Computed values

| Formula | Space group | Functional | Calculated band gap [eV] | experiment |
|---|---|---|---|---|
| Na2Ca(CO3)2 | P1 | DFT-r2SCAN | 5.08 | - |
| Bi2HfWO8 | C2 | DFT-HSE06 | 4.13 | - |
| thortveitite-type indium germanate | C2/m | DFT-HSE06 | 3.86 | band gap = 4.43 eV |
| Chevrel-phase Li2Mo3S4 | - | B3LYP | 2.67 | - |
| Sn2AsSe | R-3m | DFT-r2SCAN | 0.00 | - |
| Sr2C7P | P-1 | r2SCAN+rVV10 | 0.00 | - |
| CsCuO2 | Cmcm | r2SCAN+rVV10 | 1.47 | - |
| CsMgBi | P4/nmm | r2SCAN+rVV10 | 1.00 | - |